HSE06 hybrid DFT gives a Cr-on-Si substitution (CrSi) in alpha-quartz O2Si (space group P3_221) (charge 0, spin 1, about C2 symmetry, nucleus: O with 2 Si at 1.61 to 1.62 Å, 3.53 Å from the atom with the most spin, mean of 2 alike) a ¹⁷O principal hyperfine coupling constant (smallest in magnitude) of -0.23 MHz, a ¹⁷O principal hyperfine coupling constant (middle by magnitude) of -0.26 MHz, a largest-magnitude principal value of the ¹⁷O hyperfine tensor of -1.09 MHz and a core contribution to the ¹⁷O Fermi contact term of 0.04 MHz.